Simulation summary

PBEsol run on Fe5CoNi4 [P2/m], -0.5% biaxial strain in the (001) plane finished: electronic density of states near the Fermi level (within about 0.2 eV) = 0.803 states/eV per atom, spin polarization near EF = -28.10 %, max. atomic spin moment ms = 2.492 Bohr magnetons, E_strain = 0.752 meV/atom, mean in-plane stress σ∥ (positive = tensile) = -2.359 GPa
WC run on NbN [Fm-3m] finished: electronic density of states near the Fermi level (within about 0.2 eV) = 0.453 states/eV per atom, ⟨vF⟩ = 8.704 10⁵ m/s
r2SCAN run on Ti2NbMo3 [Cmmm] finished: electronic density of states near the Fermi level (within about 0.2 eV) = 1.001 states/eV per atom
PBEsol run on L12 NiAu₃, uniaxially strained by +3% along [110], zero transverse strain (remark: doubtful) finished: electronic density of states near the Fermi level (within about 0.2 eV) = 0.666 states/eV per atom, ⟨vF⟩ = 4.635 10⁵ m/s
LDA run on L10 AuCu [P4/mmm] finished: electronic density of states near the Fermi level (within about 0.2 eV) = 0.302 states/eV per atom, ⟨vF⟩ = 10.72 10⁵ m/s
WC run on CoFe [Cmmm], +3% uniaxial strain along [100] finished: electronic density of states near the Fermi level (within about 0.2 eV) = 0.913 states/eV per atom, ⟨vF⟩ = 3.632 10⁵ m/s, spin polarization near EF = -60.90 %, max. atomic spin moment ms = 2.589 Bohr magnetons; vs experiment: unstrained CoFe (CuZn type, Pm-3m): ordered moment 3 μB (for Fe, ordered state)
PBE run on Pb₂TaSnO₆ [No. 123], pressure: 2.5 GPa finished: electronic density of states near the Fermi level (within about 0.2 eV) = 0.288 states/eV per atom
vdW-DF-C09 run on LiCu₂ [No. 139] finished: electronic density of states near the Fermi level (within about 0.2 eV) = 0.313 states/eV per atom
PBEsol run on ordered Hf₀.₂₅Ti₀.₇₅Si [No. 47], pressure: 7.5 GPa finished: electronic density of states near the Fermi level (within about 0.2 eV) = 0.481 states/eV per atom
LDA run on rocksalt vanadium mononitride [No. 225] finished: electronic density of states near the Fermi level (within about 0.2 eV) = 0.779 states/eV per atom
AM05 run on ZrSiCSn [No. 156] finished: electronic density of states near the Fermi level (within about 0.2 eV) = 0.548 states/eV per atom
PBEsol run on CoAl₃ [No. 166] finished: electronic density of states near the Fermi level (within about 0.2 eV) = 0.501 states/eV per atom, ⟨vF⟩ = 5.013 10⁵ m/s, spin polarization near EF = -20.07 %, max. atomic spin moment ms = 0.501 Bohr magnetons
SCAN run on YTaP₂Cl₂ [No. 187], same cell size and shape as ScTaP₂Cl₂ finished: electronic density of states near the Fermi level (within about 0.2 eV) = 0.616 states/eV per atom
PBE run on In₂GaPAs₂ [No. 71], pressure: 4 GPa finished: electronic density of states near the Fermi level (within about 0.2 eV) = 0.503 states/eV per atom
AM05 run on Ba₂TiTaO₆ [No. 123] finished: electronic density of states near the Fermi level (within about 0.2 eV) = 0.214 states/eV per atom
r2SCAN run on WO₂Cl [No. 123], +1.6% biaxial strain parallel to (001), zero out-of-plane strain finished: electronic density of states near the Fermi level (within about 0.2 eV) = 0.325 states/eV per atom, ⟨vF⟩ = 6.434 10⁵ m/s
LDA run on Ge2Au2Te5 [P-3m1] (remark: doubtful) finished: electronic density of states near the Fermi level (within about 0.2 eV) = 0.398 states/eV per atom
WC run on CuCdZn₂O₄ [No. 38] finished: electronic density of states near the Fermi level (within about 0.2 eV) = 0.541 states/eV per atom, max. atomic spin moment ms = 0.000 Bohr magnetons
r2SCAN run on FeB-type manganese monoboride [No. 62], pressure: 4.5 GPa finished: electronic density of states near the Fermi level (within about 0.2 eV) = 0.221 states/eV per atom, spin polarization near EF = -0.59 %, max. atomic spin moment ms = 2.189 Bohr magnetons
optB88-vdW run on zirconium(IV) sulfide [No. 225] (remark: doubtful) finished: electronic density of states near the Fermi level (within about 0.2 eV) = 0.141 states/eV per atom
r2SCAN run on B2 CuZr, +0.8% [110] uniaxial strain finished: electronic density of states near the Fermi level (within about 0.2 eV) = 1.340 states/eV per atom, ⟨vF⟩ = 3.038 10⁵ m/s, max. atomic spin moment ms = 0.001 Bohr magnetons
rSCAN run on V₂CSi [No. 166] (remark: doubtful: the average over energy may be far from the value at the Fermi level itself, and can even change the other way) finished: electronic density of states near the Fermi level (within about 0.2 eV) = 0.933 states/eV per atom
optB88-vdW run on PbZnSiS₄ [No. 160], pressure: 1.5 GPa finished: electronic density of states near the Fermi level (within about 0.2 eV) = 0.305 states/eV per atom
PBE run on TiWCu₄ [No. 216] finished: electronic density of states near the Fermi level (within about 0.2 eV) = 1.166 states/eV per atom, spin polarization near EF = -5.32 %, max. atomic spin moment ms = 0.650 Bohr magnetons